Calculated properties

Compound, Symmetry, Case, Functional, Theoretical bandgap [eV]
BeCdSSe, P3m1, "(11-20) surface, 5.7 Å thin film", HISS, 3.44